DFT results

clean NiAl(110) surface, ordered monolayer of the phosphonic acid C6H7O3P (R-PO(OH)2 → RPO3H* + ½ H2, R = phenyl), coverage 4.33 molecules nm⁻², 2 per surface cell | r²SCAN+rVV10 on rev-vdW-DF2 geometries (remark: this kind of calculation missed its lab check; such changes were mostly too negative) | work function change upon coating: -2.13 eV
bare AlN(10-10), ordered monolayer of the thiol C6HF5S (R-SH → RS* + H*, R = pentafluorophenyl, H* on a surface anion), 4.32 molecules per nm², 2 per cell | BEEF-vdW on rev-vdW-DF2 geometries (remark: this kind of calculation missed its lab check; such changes were mostly too negative) | surface-dipole contribution to the work function change on coating (vacuum-level step, no band bending): 1.19 eV
clean Ir(111), ordered monolayer of the sulfonic acid C6H6O3S (R-SO3H → RSO3* + ½ H2, R = phenyl), coverage 3.93 molecules nm⁻², 2 per surface cell | BEEF-vdW on rev-vdW-DF2 geometries (remark: this kind of calculation missed its lab check; such changes were mostly too negative) | work function change upon coating: -2.99 eV
clean Pt(111), ordered monolayer of the phosphonic acid C8H19O3P (R-PO(OH)2 → RPO3* + H2, R = octyl), coverage 5 molecules nm⁻², 1 per surface cell | rev-vdW-DF2 (remark: this kind of calculation missed its lab check; such changes were mostly too negative) | work function change upon coating: -1.78 eV